β-ZrF4 (-111) surface, reaction Zr* + 4 F* + 4 HI(g) → Zr vacancy + ZrI4(g) + 4 HF(g) at a top Zr atom (originally bonded to 6 F), simulation cell with a 1.80 nm² cross-section parallel to the surface by ωB97M-V//r2SCAN+rVV10 (remark: r2SCAN+rVV10 missed its lab check on which materials etch) -> overall reaction energy per atom removed 4.12 eV